Computed values

Calculations on Ti3RePt2 [P4/mmm, no. 123] with PET-OMat-S (machine-learned potential) (remark: without LO-TO splitting) yield a highest zone-center phonon of 307 cm⁻¹.
With r2SCAN+D3(BJ)-ATM, we obtain for RhPt3 [P4/mmm, no. 123] a formation energy of 0.0 eV per atom.